Simulation summary

According to a collision-limit estimate on PBE0-D3(BJ) with Lindemann falloff, the gas-phase reaction AlHBr2 → AlHBr + Br (remark: not checked against measurements) has a lg(k_upper / s⁻¹) at 300 °C, 100 Pa of N2 of -24.2. According to a collision-limit estimate on ωB97M-V//PBE0-D3(BJ) with Lindemann falloff, the gas-phase reaction SiBr3N(CH3)2 → SiBr3NCH3 + CH3 (remark: not checked against measurements) has a lg(k_upper / s⁻¹) at 300 °C, 100 Pa of N2 of -13.5. According to a collision-limit estimate on ωB97M-V//PBE0-D3(BJ) with Lindemann falloff, the gas-phase reaction Mo(PhEt)2 → Mo(cyclo[C(CH2)CHCHCHCHCH])(PhEt) + CH3 (PhEt: ethylbenzene) (remark: not checked against measurements) has a lg(k_upper / s⁻¹) at 300 °C, 100 Pa of N2 of -8.9. According to a collision-limit estimate on ωB97M(2)//PBE0-D3(BJ) with Lindemann falloff, the gas-phase reaction HiPr-amd → CH3CH(CH3)NHC(CH3)N + CH3CHCH3 (HiPr-amd: N,N'-diisopropylacetamidine) (remark: not checked against measurements) has a lg(k_upper / s⁻¹) at 300 °C, 100 Pa of N2 of -9.4. At the a collision-limit estimate on ωB97M-V//PBE0-D3(BJ) with Lindemann falloff level, the gas-phase reaction NO → N + O (remark: not checked against measurements; unsure, as CCSD(T) disagrees) shows a lg(k_upper / s⁻¹) at 300 °C, 100 Pa of N2 of -50.8. At the a collision-limit estimate on PBE0-D3(BJ) with Lindemann falloff level, the gas-phase reaction Ti(N(CH3)2)3Cp → Ti(N(CH3)2)2Cp + N(CH3)2 (remark: not checked against measurements) shows a lg(k_upper / s⁻¹) at 300 °C, 100 Pa of N2 of -3.1. According to a collision-limit estimate on r2SCAN-D4//PBE0-D3(BJ) with Lindemann falloff, the gas-phase reaction Rh(C2H4)2(acac) → Rh(C2H4)(acac) + C2H4 (acac: acetylacetonate) (remark: not checked against measurements) has a lg(k_upper / s⁻¹) at 300 °C, 100 Pa of N2 of 2.0. According to a collision-limit estimate on PBE0-D3(BJ) with Lindemann falloff, the gas-phase reaction Al(N(CH3)2)F2 → Al(CH3N)F2 + CH3 (remark: not checked against measurements) has a lg(k_upper / s⁻¹) at 300 °C, 100 Pa of N2 of -13.3.